Calculated properties

* amorphous oxide of In and Ga in the atomic ratio 1:2, O atom (bonded to 3 Ga at 1.84 to 1.96 Å), sample 6, generated by quenching, no defect introduced: r²SCAN (remark: such values missed their lab check; a learned potential made the glass) ¹⁷O C_Q 6.02 MHz, quadrupolar asymmetry parameter ηQ 0.31